Computed values

crystal	symmetry	system	theory	theoretical Eg^dir [eV]	measured
Si5GeN8	Pm	+3% biaxial strain in the (001) plane	r²SCAN	4.449	-
Cs2TaNbO6	Fm-3m, cubic	-	PBE0	3.414	-
SnSe2	-	2D sheet, with the lattice vectors of PtSe2	DFT-LDA	1.005	-
ZrO2	P42/nmc, tetragonal	ε_[110] = +2%, uniaxial	HSE06@PBE	6.020	ZrO2 (tetragonal, P42/nmc): smallest direct gap = 5.87 eV (film, nanostructure, 5 nm layers in Al2O3 nanolaminate, Al2O3 absorption subtracted, optical transmission and reflection)